First-principles data

Crystal; Theory; Remark; Adatom adsorption energy E_ads (gas-phase atom as zero, negative if bound) [eV]
isolated Mo adatom on one Ag layer pseudomorphic with W(110); r2SCAN+rVV10; "this method missed its lab check on metal adatoms; the clean slab's structure differs between functionals; the added element's arrangement is assumed"; -2.304
a single Cu adatom on two layers of pseudomorphic Pt on Ru(0001); RPBE; "the same calculation in r2SCAN+rVV10 missed its lab check on metal adatoms; the added element's arrangement is assumed"; -2.679
a single Co adatom on monolayer 1T-SnS2; DFT-PBEsol; the same calculation in r2SCAN+rVV10 missed its lab check on metal adatoms; -5.097
single copper adatom on a bare GaN(10-10) surface; r2SCAN+rVV10; this method missed its lab check on metal adatoms; -2.539
a single H adatom on bare Si(100), with buckled dimers (p(2×2)); r2SCAN+rVV10; not checked against measurements; -3.290
Ir_1 on Ti(0001); r2SCAN+rVV10; this method missed its lab check on metal adatoms; -8.038
a single Mo adatom on Ta(110) with Bi in a quarter of its top layer; RPBE; "the same calculation in r2SCAN+rVV10 missed its lab check on metal adatoms; the adatom is metastable, as it's lower once it enters or rearranges the surface; the adatom is partly embedded, or the surface buckles under it; the added element's arrangement is assumed"; -4.029
Ru_1 on Au(100); RPBE; "the same calculation in r2SCAN+rVV10 missed its lab check on metal adatoms; the adatom is metastable, as it's lower once it enters or rearranges the surface"; -3.262
a single Ru adatom on one layer of pseudomorphic Co on Rh(111); r2SCAN+rVV10; "this method missed its lab check on metal adatoms; it's partly embedded in the top layer; functionals disagree on its spin; the added element's arrangement is assumed"; -5.290
Mo_1 on Al(100); r2SCAN+rVV10; "this method missed its lab check on metal adatoms; the adatom is metastable, as it's lower once it enters or rearranges the surface; functionals disagree on its spin"; -3.436
a single Ru adatom on Cu(111) with Ge in a quarter of its top layer; RPBE; "the same calculation in r2SCAN+rVV10 missed its lab check on metal adatoms; functionals disagree on its spin; the added element's arrangement is assumed"; -3.025
single ruthenium adatom on a bare GaAs(110) surface; DFT-PBEsol; "the same calculation in r2SCAN+rVV10 missed its lab check on metal adatoms; it lies within the top layers, so is no ordinary adatom; functionals disagree on its spin"; -5.551
a single F adatom on Ir(111); r2SCAN+rVV10; not checked against measurements; -3.435
single Mo adatom on Co(0001) with 0.25 ML Cu substituted into the top layer; r2SCAN+rVV10; "this method missed its lab check on metal adatoms; functionals disagree on its spin; the added element's arrangement is assumed"; -3.277
isolated Rh adatom on the clean, W-terminated WC(0001) surface; RPBE; the same calculation in r2SCAN+rVV10 missed its lab check on metal adatoms; -5.334
single Cu atom adsorbed on TiN(111) with a complete O overlayer at the bulk-continuation N sites; rev-vdW-DF2; "the same calculation in r2SCAN+rVV10 missed its lab check on metal adatoms; an idealized termination"; -1.688
a single Cu adatom on one layer of pseudomorphic W on Mo(110); DFT-PBEsol; "the same calculation in r2SCAN+rVV10 missed its lab check on metal adatoms; the added element's arrangement is assumed"; -3.914
a single Ag adatom on bare α-Al2O3(0001); rev-vdW-DF2; the same calculation in r2SCAN+rVV10 missed its lab check on metal adatoms; -0.654
single Si adatom on bare CoSi2(111), ending in a Si-Co-Si trilayer; rev-vdW-DF2; not checked against measurements; -4.806